According to r²SCAN+rVV10, MoCl5 adsorbed on a full inhibitor layer of octylphosphonic acid (bound by OctPO3H2 + OH* → PC8H18O3* + H2O; 4.1 per nm²), less one molecule per cell, on amorphous SiO2 with 4.1 OH/nm² (1.45 nm² supercell) (remark: not checked against measurements; one patch of a glass that a learned potential made; the reference layer relaxed to a lower form; the slab has a lower form) has a molecular adsorption energy (negative if bound) of -0.77 eV.
At the rev-vdW-DF2//r²SCAN+rVV10 level, Mo(CO)6 adsorbed on a full inhibitor layer of acetylacetone (enol) (bound by Hacac → C5H7O2* + ½ H2; 3.4 per nm²) on clean (100) surface of TiN (1.78 nm² supercell) (remark: not checked against measurements; its electronic state is in doubt) shows a molecular adsorption energy (negative if bound) of -0.32 eV.
According to HSE06-D3(BJ)//r²SCAN+rVV10, (cyclopentadienyl)trimethoxohafnium adsorbed on a full inhibitor layer of acetic acid (bound by AcOH + OH* → C2H3O2* + H2O; 6.7 per nm²), less one molecule per cell, on amorphous HfO2 with 6.7 OH/nm² (1.19 nm² supercell) (remark: not checked against measurements; includes a rearrangement of the surface; one patch of a glass that a learned potential made) has a molecular adsorption energy (negative if bound) of -0.84 eV.
According to rev-vdW-DF2//r²SCAN+rVV10, Si(NCO)4 adsorbed on non-crystalline Si3N4 with 4.3 surface NH2 and 4.3 surface NH per square nanometer (1.16 nm² supercell) (remark: not checked against measurements; one patch of a glass that a learned potential made; the slab has a lower form) has a molecular adsorption energy (negative if bound) of -0.81 eV.
At the r²SCAN+rVV10 level, dimethylbis(methylcyclopentadienyl)hafnium adsorbed on a full inhibitor layer of aniline (bound by aniline → C6H6N* + ½ H2; 2.7 per nm²) on clean W(110) (1.48 nm² supercell) (remark: not checked against measurements) shows a molecular adsorption energy (negative if bound) of -0.88 eV.
According to rev-vdW-DF2//r²SCAN+rVV10, HfCl4 adsorbed on a full inhibitor layer of trimethoxy(propyl)silane (bound by Si(nPr)(OMe)3 + H* → SiC5H13O2* + CH4O; 2.0 per nm²) on amorphous WO3, OH coverage 4.1 nm⁻² (native WOx model) (1.46 nm² supercell) (remark: not checked against measurements; one patch of a glass that a learned potential made) has a molecular adsorption energy (negative if bound) of -0.73 eV.
According to optB88-vdW//r²SCAN+rVV10, bis(cyclopentadienyl)dimethylhafnium adsorbed on a full inhibitor layer of (dimethylamino)trimethylsilane (bound by SiMe3(NMe2) → SiC5H14N* + ½ H2; 1.9 per nm²), less one molecule per cell, on clean Ru(0001) (1.57 nm² supercell) (remark: not checked against measurements; the inhibitors move aside, over an unknown barrier) has a molecular adsorption energy (negative if bound) of -1.02 eV.
According to rev-vdW-DF2//r²SCAN+rVV10, H2 adsorbed on disordered RuO2 layer on Ru(0001), with 3.8 OH per nm² (a model of ruthenium's native oxide), carrying the product of WF6 → WF5* + F* (with further changes of bonds) (1.57 nm² supercell) (remark: not checked against measurements; its electronic state is in doubt; one patch of a glass that a learned potential made; the precursor's own reaction is doubtful) has a molecular adsorption energy (negative if bound) of -0.07 eV.
According to r²SCAN+rVV10, HfCl4 adsorbed on a full inhibitor layer of (dimethylamino)trimethylsilane (bound by SiMe3(NMe2) + H* → SiC3H9* + C2H7N; 3.4 per nm²) on Si(100)-(2×1):OH,H (one pair per dimer, OH confined to one side of the dimer row) (1.18 nm² supercell) (remark: not checked against measurements) has a molecular adsorption energy (negative if bound) of -0.30 eV.
At the rev-vdW-DF2//r²SCAN+rVV10 level, bis(ethylcyclopentadienyl)ruthenium adsorbed on a full inhibitor layer of isopropanol (bound by iPrOH → C3H7O* + ½ H2; 3.4 per nm²) on clean Cu(111) (1.48 nm² supercell) (remark: not checked against measurements) shows a molecular adsorption energy (negative if bound) of -0.56 eV.
At the HSE06-D3(BJ)//r²SCAN+rVV10 level, MoO2Br2 adsorbed on model of the native oxide film on cobalt, wurtzite CoO(0001) with bridging OH at a surface density of 5.7 nm⁻² (1.40 nm² supercell) (remark: not checked against measurements; includes a rearrangement of the surface) shows a molecular adsorption energy (negative if bound) of -3.30 eV.
At the rev-vdW-DF2//r²SCAN+rVV10 level, dicarbonyl(cyclopentadienyl)(ethyl)ruthenium adsorbed on bare cubic TaN(100), distorted (1.54 nm² cell) (remark: not checked against measurements; a structure isn't fully relaxed; its electronic state is in doubt; the ideal slab's distortion is peculiar to this cell) shows a molecular adsorption energy (negative if bound) of -2.53 eV.
At the optB88-vdW//r²SCAN+rVV10 level, trimethylindium adsorbed on a full inhibitor layer of (dimethylamino)trimethylsilane (bound by SiMe3(NMe2) + H* → SiC3H9* + C2H7N; 2.7 per nm²), less one molecule per cell, on amorphous Al2O3 with 7.2 OH/nm² (1.11 nm² supercell) (remark: not checked against measurements; one patch of a glass that a learned potential made; the slab has a lower form) shows a molecular adsorption energy (negative if bound) of -1.36 eV.
According to RPBE//r²SCAN+rVV10, H2O adsorbed on a full inhibitor layer of (dimethylamino)trimethylsilane (bound by SiMe3(NMe2) → SiC5H14N* + ½ H2; 2.0 per nm²) on clean Co(0001) (1.47 nm² supercell) (remark: r2SCAN+rVV10 missed its lab check on layers' densities and losses) has a molecular adsorption energy (negative if bound) of 0.01 eV.
According to rev-vdW-DF2//r²SCAN+rVV10, MoCl5 adsorbed on Mo(110), with half a layer of O in threefold hollows (2×1) (1.12 nm² cell) (remark: not checked against measurements; includes a rearrangement of the surface; the adsorbed molecule has a nearly broken bond) has a molecular adsorption energy (negative if bound) of -2.67 eV.